Simulation summary

HSE12s gives AlB2-type UB2 a density of states within about 0.4 eV of the Fermi level of 0.556 states/eV per atom.
PBEsol+DMFT predicts that a (11-20)-oriented Cu2Ni7 surface in P-31m (4.3 Å thin film) has a largest lasting moment of a d shell in the paramagnet of 0.723 μB, a largest instantaneous moment of a d shell of 1.030 μB and a mass enhancement of the quasiparticles of 4.027.
HSE06 gives Hf2ZrC3 in I4/mmm a density of states within about 0.2 eV of the Fermi level of 0.093 states/eV per atom.
LDA gives the (010) surface of TiFeSi in Pnma (9.7 Å film) a net moment of 0.10 μB per atom.
TASK predicts that a (110)-oriented ZnCu2Au surface in Pmm2 (10.8 Å thin film) has a work function of 4.54 eV.
GFN1-xTB (tight binding) gives P substituting for Se (P_Se) (site 3 of 8) in PtSnZr2Se8 in P3m1 (on 1 of 32 sublattice sites) a theoretical gap between filled and empty levels of 0.000 eV.
r2SCAN+D3(BJ) predicts that VMoSe4 in Pm has an energy of formation of -0.75 eV per atom.
SCAN+rVV10 predicts that InHf3Ti12 in Imm2 (remark: doubtful: it includes the strain energy of another functional's geometry) has an energy of mixing from Ti3In and Ti3Hf in the P63/mmc structure of 23.93 meV/atom.
HSE06 gives a (10-10)-oriented PbCa2Br6 surface in P-31m (18.9 Å thin film) a theoretical band gap of 4.56 eV.
LDA predicts that a (001)-oriented GaKH2 surface in Cmcm (13.5 Å thin film) has an electron affinity of 2.34 eV.
r2SCAN+rVV10 predicts that a neutral Cu-site vacancy (V_Cu) (next to 8 Cu and 2 Ni) in Cu11NiLa in P-1 (26-atom host supercell) has a density of states within about 0.4 eV of the Fermi level of 0.380 states/eV per atom.
PBEsol gives Cd substituting for Sn in D019 Ti3Sn in P63/mmc (1 in 6) a density of states within about 0.4 eV of the Fermi level of 1.196 states/eV per atom.
r2SCAN gives Rh3MnMg2 in P4/mmm a lattice constant a of 3.063 Å and a lattice constant c of 9.236 Å.
mTASK predicts that a neutral Ag-site vacancy (V_Ag) in AgKO2 in Pmmm (32-atom host supercell) (remark: doubtful) has a theoretical widest gap near the Fermi level of 0.450 eV.
r2SCAN+D3(BJ) gives a two-dimensional structure of PdPtTe3Se in P3m1 (N = 2 layers) (remark: doubtful) a work function of 5.44 eV.
LDA gives Tl substituting for In (Tl_In) in AlInLa in Pnma (doped with 25% thallium) a density of states within about 0.4 eV of the Fermi level of 0.695 states/eV per atom.
LDA gives the (110) surface of ScPtAgZn in F-43m (9.0 Å film) (remark: doubtful) a density of states within about 0.2 eV of the Fermi level of 0.486 states/eV per atom.
PET-MAD-S 1.6 (machine-learned potential) predicts that Mo4V6Ti3Hf in Cm has a volume of 15.3 Å³ per atom.
SG4 gives a (110)-oriented Cu6Ag surface in Immm (4.2 Å thin film) a work function of 4.62 eV.
HSE06 gives a (11-20)-oriented CrRbSe2 surface in R3m (5.7 Å thin film) (remark: doubtful: the cell's symmetry or starting geometry may have kept it from a lower structure) an ionization potential of 3.81 eV.
HSE12s predicts that the (11-20) surface of Sr2RhZn in R3m (8.6 Å film) (remark: doubtful: it includes the strain energy of another functional's geometry) has a surface energy of 0.60 J/m².
r2SCAN+SOC predicts that YZn2Ge2 in Cmcm has a volume of 18.4 Å³ per atom.
HSE06 gives In2Ga13Al9N15P9 in P31m (close pair) (remark: doubtful: it includes the strain energy of another functional's geometry) an interaction energy of the pair (negative for attraction) of -0.083 eV.
optPBE-vdW predicts that the (110) surface of Co2ZnSi in P4/mmm (7.6 Å film) has a density of states within about 0.2 eV of the Fermi level of 0.804 states/eV per atom.
r2SCAN gives a neutral Sb-site vacancy (V_Sb) (next to 1 Hf, 2 Mo and 3 Sb) in MoHfSb4 in Cm (48-atom host supercell) a mean outward shift of the defect site's first shell of neighbours of -0.042 Å and a largest shift of a host atom of 0.204 Å.
HSE06 predicts that a neutral Ru-site vacancy (V_Ru) (site 1 of 4) in Al4NiIrRu4 in P4mm (40-atom supercell, referenced to the pure elements) (remark: doubtful: it includes the strain energy of another functional's geometry) has a defect formation energy of 1.81 eV.
AM05 predicts that As substituting for W (As_W) in wolframite-type WZnO4 (on 1 of 4 sublattice sites) has a net spin moment of the cell of 1 μB and a largest spin moment on one atom of 0.270 μB.
rev-vdW-DF2 predicts that Si substituting for Sn (Si_Sn) in L12 SnPt3 (doped with 25% silicon) has a density of states within about 0.4 eV of the Fermi level of 0.311 states/eV per atom.
PET-MAD-S 1.6 (machine-learned potential) gives RuTa5 in Cmmm a bulk modulus of 167 GPa.
PET-OMAD-S (machine-learned potential) gives a neutral Ti-site vacancy (V_Ti) (site 3 of 3) in AlTaTi6C4 in P-6m2 (48-atom supercell, referenced to the pure elements) a defect formation energy of 7.67 eV.
HSE06 gives InAlCuAgTe4 in I-4 an energy of mixing from AgCuAl2Te4 and AgCuIn2Te4 in the I-42m structure of -2.715 meV/atom.
r2SCAN+SOC gives Al substituting for In (Al_In) in In2ZnBa4 in I4/mmm (on 1 of 8 sublattice sites) (remark: doubtful: it includes the strain energy of another functional's geometry) a substitution energy of 0.92 eV.